Simulation summary

r2SCAN ΔSCF on r2SCAN+rVV10 geometries gives an N atom (in C9H24N3Zr; bonded to 2 C and Zr, and to Si of the surface) of reacted Zr(NEtMe)4 (split into C9H24N3Zr (on O and Si) and C3H8N (on Si)) on dehydrated a-SiO₂ (strained, exposed Si sites, 1.4 free OH nm⁻²) (coverage 0.69 per nm²) (remark: not checked against measurements; one small patch, and a learned potential made the glass; the surface is metastable, as it has a lower form; other products may be lower) a N 1s CLS vs. N bonded to 2 C and Zr in gaseous tetrakis(ethylmethylamido)zirconium(IV) of 2.02 eV, an initial-state part of the N 1s shift (relative to N bonded to 2 C and Zr in gaseous Zr(NEtMe)4) of 2.40 eV and a final-state (screening) part of the N 1s shift (relative to N bonded to 2 C and Zr in gaseous Zr(NEtMe)4) of -0.38 eV.